DFT results

According to DFT (r2SCAN), Ca₂Au₂PSb(112̄0) surface in P3m1, trigonal (8.9 Å thick) has an ionization energy of 4.02 eV.
According to DFT-PBEsol, the (001) surface of Nb6Mo5Pt in Immm (6.8 Å film) has a work function of 4.79 eV.
At the DFT-PBEsol level, ScAgV2O7 in C2 shows a theoretical widest gap near the Fermi level of 1.766 eV and a theoretical gap between filled and empty levels of 1.766 eV.
At the DFT (r2SCAN) level, the (101̄0) facet of ScCoGe (scandium cobalt germanide) in P6̄2m, hexagonal (22.0 Å thick) shows a work function of 3.59 eV.
According to HSEsol, the (11-20) surface of Ca4MgTe5 in R-3m (6.6 Å film) has an electron affinity of 2.91 eV.
According to DFT (LDA), a (010) film of In5Ge (about 8 Å thick, with Sn for the outermost In) (remark: doubtful) has a density of states within about 0.2 eV of the Fermi level of 0.532 states/eV per atom.
At the HISS level, intermetallic Ni₂CuSn₄(101̄1) surface in R3̄m, rhombohedral (7.1 Å thick) (remark: doubtful: it includes the strain energy of another functional's geometry) shows a surface energy of 0.92 J/m².
According to MACE-MPA-0 (machine-learned potential), Pt on a lattice site in α-tin in Fd3̄m, cubic (site fraction 1/32) has a substitution energy of -0.30 eV.